## gaseous Cu(hfac)2, name: bis(hexafluoroacetylacetonato)copper
ωB97M-V//ωB97X-D3(BJ) results
remark: not checked against measurements; the double hybrid and the other functionals disagree
electron affinity at the fixed neutral geometry: 2.03 eV